cubic GaN–AlN alloy (30% AlN, [Mg] = 10^16.5 cm⁻³) grown at 960 °C and anion share 1; VASP (PBEsol with hybrid band edges); acceptor level 0.222 eV
crystal of CuGaSe₂ with zinc doping of 10^20.7 per cm³, thermally annealed at 400 °C following 950 °C growth at anion share 0.9 and copper share 1 under hydrogen at 10^−2 bar; VASP (PBEsol); acceptor level 0.0408 eV; log10 of the compensating charge per cm³ 19.71; log10 of the solubility per cm³ 21.41; supersaturation -0.193 eV